Simulation summary

At the PBEsol on r2SCAN+rVV10 geometries level, perovskite SrHfO3 with 1 Hf replaced by Ce in a supercell of 8 formula units (fully optimized at 0 GPa, space group P-1, pseudocubic axes chosen so that a ≤ b ≤ c) (remark: not checked against measurements) shows a ⟨Z*aa⟩ of Ce of 5.25 e, a mean Born effective charge Z*bb of Ce of 5.21 e, an average c-axis Born charge of cerium of 5.32 e, a ⟨Z*aa⟩ of O of -2.72 e, a mean Born effective charge Z*bb of O of -2.74 e and an average c-axis Born charge of oxygen of -2.73 e.